Calculated properties

| crystal | symmetry | system | measured | functional | remark | result |
|---|---|---|---|---|---|---|
| indium nitride (InN) | - | (10-10) facet, 9.3 Å film | bulk InN (P63mc): band gap = 0.7 eV (approximate) | HSE06 | - | calculated lowest direct band-gap energy E_dir 0.990 eV |
| Sc4InAlGa2N8 | P2/m | - | - | PBE | doubtful: it includes the strain energy of another functional's geometry | formation energy referenced to the P2/m phases of Sc4InAl3N8 and Sc4InGa3N8 2.575 meV atom⁻¹ |
| Sn2ReWS8 | - | sheet | - | PBEsol | - | N(E) within ~0.4 eV of EF 0.277 states/eV per atom |
| hexagonal La2O3 | P-3m1, #164 | V_La (q = 0) defect, under +2% of biaxial strain in the (0001) plane, 30-atom cell, O-rich | - | SevenNet-0 (machine-learned potential) | - | energy of formation 2.73 eV |